Within HSE, YPd5Se (space group No. 123) (on the lattice of YPd5Te) is found to have a calculated VBM–CBM gap of 0.0 eV.
Within PBEsol+DMFT, Rh5Fe (space group No. 123) is found to have a calculated VBM–CBM gap of 0.0 eV.
K3AlF6 (space group No. 225) (+2% biaxial strain in the (001) plane, other dimensions held) was studied in HSE, where its calculated VBM–CBM gap equals 8.3 eV.
HgCd3S3Te (space group R3m) was studied in HSE, where its calculated VBM–CBM gap equals 0.2 eV.
Within optB88-vdW, Nb4V4Ru4Al3Ga (space group No. 215) is found to have a calculated VBM–CBM gap of 0.0 eV.
In5Ga3Se8 (space group No. 156) was studied in HSE06@PBE, where its calculated VBM–CBM gap equals 1.1 eV.
Within rVV10, ZnPbSi4N2 (space group No. 187) is found to have a calculated VBM–CBM gap of 0.0 eV.
Within HSE, CsNa2TaSe3O (space group No. 8) (at 3 GPa) is found to have a calculated VBM–CBM gap of 3.5 eV.
Within GGA-PBEsol, In3GaAsSb3 (space group R3m) is found to have a calculated VBM–CBM gap of 0.0 eV.
Within HSE06@PBE, MgPbSSe (space group P-6m2) (+0.8% biaxial strain in the (0001) plane) is found to have a calculated VBM–CBM gap of 1.2 eV.
Within SG4, Mg3Hg5S7Se (space group No. 156) (on the lattice of Cd3Hg5S7Se) is found to have a calculated VBM–CBM gap of 0.0 eV.
Within optB86b-vdW, InAl3P2SbAs (space group No. 8) (-1% biaxial strain in the (100) plane) is found to have a calculated VBM–CBM gap of 0.9 eV.
Within LDA, C6H8I2N2Ni (space group No. 13) is found to have a calculated VBM–CBM gap of 0.7 eV.
Within M11, ScAgSn2Se4 (space group No. 2) (P2/m order) is found to have a calculated VBM–CBM gap of 4.7 eV.
Within PBEsol+D3(BJ), SiSe2 (space group No. 72) is found to have a calculated VBM–CBM gap of 1.9 eV. As measured, SiSe2 (phase not stated) has a band gap of 2.4 eV.
ScRuSn5 (space group No. 123) was studied in LAK, where its calculated VBM–CBM gap equals 0.0 eV.